- 2H-tantalum disulphide: r2SCAN+rVV10 calculated smallest valence-to-conduction band separation at the same k-point 0.22 eV
- hexagonal RbCuTe (space group #194): DFT-HSE06 calculated smallest valence-to-conduction band separation at the same k-point 1.59 eV
- orthorhombic YBi2O2Cl5 (space group #63): HSE06+D3 calculated smallest valence-to-conduction band separation at the same k-point 3.52 eV, density ρ 5.42 g/cm³, energy relative to the most stable decomposition products 94 meV/atom
- rhombohedral RbTmO2 (space group #166): DFT-HSE06 (remark: 4f levels left out) calculated smallest valence-to-conduction band separation at the same k-point 5.36 eV